{"formula": "trigonal SnAgCsCl6", "sg": "P312", "xc": "r2SCAN+rVV10", "electron mass (in the ab plane) [m_e]": 2.0, "electron mass (along c) [m_e]": 1.2}
{"formula": "LaGaSnGe", "sg": "Pmmm", "xc": "r2SCAN meta-GGA", "field gradient Vzz (La) [×10²¹ V/m²]": -3.19, "field gradient's asymmetry (La)": 0.65, "quadrupole coupling size (La) [MHz]": 15.9, "highest NQR line (La) [MHz]": 3.25, "field gradient Vzz (Ga) [×10²¹ V/m²]": 5.65, "field gradient's asymmetry (Ga)": 0.45}
{"formula": "C24H23NO5S", "sg": "P1", "xc": "r2SCAN+rVV10", "electron mass (at 2° from c) [m_e]": 2.6, "electron mass (at 2° from the normal to the bc plane) [m_e]": 28}
{"formula": "tetragonal In4Ag3MgLa2", "sg": "P-4m2", "xc": "r2SCAN meta-GGA", "states at the Fermi level per eV per atom of its element (La 5d)": 1.10, "states at the Fermi level per eV per atom of its element (La 4f)": 0.11, "states at the Fermi level per eV per atom of its element (Ag 4d)": 0.078, "states at the Fermi level per eV per atom of its element (In 5s)": 0.034, "states at the Fermi level per eV per atom of its element (In 5p)": 0.64}